Compound  System  Method  Remark  Result
a-InGaZnO (In:Ga:Zn = 5:1:6)  nearest metal to an H on metal at an O vacancy holding one H (charge +1)  HSE06 on r2SCAN geometries  such values missed their lab check; a learned potential made the glass  average magnitude of C_Q(⁷¹Ga) over 6 such Ga sites 17.0 MHz; lowest absolute value of e²qQ/h (C_Q) for ⁷¹Ga among 6 such sites occupied by gallium 13.9 MHz; maximum magnitude of C_Q(⁷¹Ga) over 6 such Ga sites 20.8 MHz; 1σ width of the distribution of ⁷¹Ga quadrupolar coupling magnitudes C_Q over 6 sites where that atom is gallium 2.6 MHz
a-InGaZnO (In:Ga:Zn = 1:4:1)  nearest metal to an H on metal at interstitial H (charge -1)  r2SCAN meta-GGA  such values missed their lab check; a learned potential made the glass; some sites include a lasting rearrangement of the glass; most sites probably have a lower form  maximum magnitude of C_Q(⁷¹Ga) over 21 such Ga sites 31.6 MHz; 1σ width of the distribution of ⁷¹Ga quadrupolar coupling magnitudes C_Q over 21 sites where that atom is gallium 6.3 MHz; average magnitude of ⁷¹Ga C_Q in GaO_3H_1 environments (7 sites) 17.7 MHz; average magnitude of ⁷¹Ga C_Q in GaO_4H_1 environments (10 sites) 20.6 MHz; average magnitude of ⁷¹Ga C_Q in GaO_5H_1 environments (4 sites) 18.5 MHz
a-InGaZnO (In:Ga:Zn = 2:3:1)  nearest metal to an H on metal at an O vacancy holding two H (charge +2)  LAK on r2SCAN geometries  such values missed their lab check; a learned potential made the glass; some sites include a lasting rearrangement of the glass  average magnitude of C_Q(⁷¹Ga) over 8 such Ga sites 17.2 MHz; lowest absolute value of e²qQ/h (C_Q) for ⁷¹Ga among 8 such sites occupied by gallium 7.0 MHz; maximum magnitude of C_Q(⁷¹Ga) over 8 such Ga sites 28.0 MHz; 1σ width of the distribution of ⁷¹Ga quadrupolar coupling magnitudes C_Q over 8 sites where that atom is gallium 7.3 MHz
amorphous Ga-Zn oxide (Ga:Zn = 1:5)  nearest metal to an H on metal at an O vacancy holding two H (charge 0)  LAK on r2SCAN geometries  such values missed their lab check; a learned potential made the glass; most sites include a lasting rearrangement of the glass  maximum magnitude of C_Q(⁷¹Ga) over 6 such Ga sites 22.3 MHz; 1σ width of the distribution of ⁷¹Ga quadrupolar coupling magnitudes C_Q over 6 sites where that atom is gallium 6.7 MHz
indium gallium oxide (amorphous, 1 In per 5 Ga)  nearest metal to an H on metal at interstitial H (charge -1)  r2SCAN meta-GGA  such values missed their lab check; a learned potential made the glass; some sites include a lasting rearrangement of the glass; most sites probably have a lower form  average magnitude of ⁷¹Ga C_Q in GaO_5H_1 environments (4 sites) 16.3 MHz